Computed values

[PBEsol] rhombohedral NaBiO3 [R3c], initial space group R3c: lowest optical phonon at the zone centre (negative if imaginary) = 147.1 cm⁻¹
[PBEsol] hexagonal SnC [P6_3mc]: elastic constant C33 = 295.4 GPa, elastic constant C44 = 75.54 GPa
[LDA] trigonal Mg2ZnO3 [P-3m1], under biaxial strain of +2% in the (0001) plane: strain normal to the (0001) plane = -1.125 %
[PET-OMAD-S (machine-learned potential)] trigonal Nb2Ti3W3N8 [P3m1], under biaxial strain of +1% in the (0001) plane: energy relative to the unstrained cell = 3.611 meV/atom, mean in-plane stress, positive in tension = 5.711 GPa